Simulation summary

Sc3CuO (Cmcm), +1% uniaxial strain along [100] / r2SCAN / volume 16.2 Å³ per atom
PuOs2Si2 (I4/mmm) / r2SCAN / formation energy -0.71 eV per atom
Nb5W4Co (P4/mmm) / SevenNet-l3i5 (machine-learned potential) (remark: not the ground state) / bulk modulus 229 GPa
Pd5Ag2As (I4/mmm), (110) plane strained biaxially by -1.5% / PBEsol / computed band gap 0.00 eV
In2Si2O7 (C2/m), -0.8% uniaxial strain along [001] / PBEsol / energy relative to the unstrained cell 0.448 meV/atom / uniaxial stress, positive in tension -1.143 GPa
TiCo4Ge3 (I4/mmm) / r2SCAN / elastic constant C13 136.9 GPa / elastic constant C33 279.9 GPa / elastic constant C44 35.60 GPa / largest spin moment on one atom 1.086 μB / Poisson's ratio (Hill average) 0.369 / longitudinal speed of sound in a polycrystal 5.455 km/s
GeSi13 (Cm), ε_[010] = -1.6%, uniaxial / r2SCAN / computed smallest direct gap 0.965 eV
Pt4Pd4Ga (I4/mmm) / PBEsol (remark: without LO-TO splitting) / highest zone-center phonon 219 cm⁻¹